Computed values

formula & functional & remark & reaction energy (each species adsorbed separately) [eV] \\
\hline
the reaction cyclo[C(CH2CH3)CH2CH2CH2CHCH]* → cyclo[C(CH2CH3)CH2CH2CHCHCH]* + H* on Mo(110) & rev-vdW-DF2 & not checked against measurements & -0.66 \\
surface reaction cyclo[C(CHC)CHCCHCHCH](ads) → cyclo[C(CHC)CCCHCHCH](ads) + H(ads) on Ru(10-11) & optB88-vdW//rev-vdW-DF2 & not checked against measurements & -0.15 \\